(20-23) twin in TaN (WC prototype)
functional: r2SCAN
remark: not checked against measurements
energy per unit area to cleave the defect-free crystal along the boundary planes: 6.56 J/m²

the Σ13 (431)[-111] symmetric tilt grain boundary in bcc Nb
functional: r2SCAN
remark: not checked against measurements
energy per unit area to cleave the defect-free crystal along the boundary planes: 4.78 J/m²

(11-23) symmetric tilt boundary about the [1-100] axis in hexagonal close-packed Ti
functional: r2SCAN
remark: not checked against measurements
energy per unit area to cleave the defect-free crystal along the boundary planes: 4.31 J/m²

Σ83 (119)/[1-10] symmetrical tilt grain boundary of face-centered cubic Au
functional: r2SCAN
remark: not checked against measurements
energy per unit area to cleave the defect-free crystal along the boundary planes: 2.11 J/m²

Σ13 (320)[001] symmetric tilt grain boundary in rutile SnO2
functional: r2SCAN
remark: not checked against measurements
energy per unit area to cleave the defect-free crystal along the boundary planes: 3.78 J/m²

symmetric (334)[1-10] tilt boundary of a β-Sn bicrystal
functional: r2SCAN
remark: not checked against measurements
energy per unit area to cleave the defect-free crystal along the boundary planes: 0.99 J/m²

(42-61) twin grain boundary in WC-structured WC
functional: r2SCAN
remark: not checked against measurements
energy per unit area to cleave the defect-free crystal along the boundary planes: 8.46 J/m²

Σ99 (7 7 10)[1-10] symmetric tilt grain boundary in bcc Ta
functional: r2SCAN
remark: not checked against measurements
energy per unit area to cleave the defect-free crystal along the boundary planes: 5.93 J/m²

the Σ9 (771)/(-5-57)[1-10] asymmetric tilt grain boundary in diamond-cubic C
functional: r2SCAN
remark: not checked against measurements
energy per unit area to cleave the defect-free crystal along the boundary planes: 10.45 J/m²

(311) twin boundary in rutile TiO2
functional: r2SCAN
remark: not checked against measurements
energy per unit area to cleave the defect-free crystal along the boundary planes: 2.23 J/m²

Σ9 (114)[1-10] symmetric tilt grain boundary in bcc Fe
functional: r2SCAN
remark: not checked against measurements
energy per unit area to cleave the defect-free crystal along the boundary planes: 5.13 J/m²

(20-25) symmetric tilt boundary about the [1-210] axis in hexagonal close-packed Os
functional: r2SCAN
remark: not checked against measurements
energy per unit area to cleave the defect-free crystal along the boundary planes: 7.85 J/m²

Σ49 (853)[-111] symmetric tilt grain boundary in diamond-cubic Si
functional: r2SCAN
remark: not checked against measurements
energy per unit area to cleave the defect-free crystal along the boundary planes: 3.32 J/m²

Σ15 (5-12)[11-2] symmetric tilt grain boundary in diamond-cubic Ge
functional: r2SCAN
remark: not checked against measurements
energy per unit area to cleave the defect-free crystal along the boundary planes: 2.32 J/m²

Σ77 (645)[11-2] symmetric tilt grain boundary in CsCl-type NiAl
functional: r2SCAN
remark: not checked against measurements
energy per unit area to cleave the defect-free crystal along the boundary planes: 4.42 J/m²

(20-23) symmetric tilt boundary about the [1-210] axis in hexagonal close-packed Zr
functional: r2SCAN
remark: not checked against measurements
energy per unit area to cleave the defect-free crystal along the boundary planes: 3.54 J/m²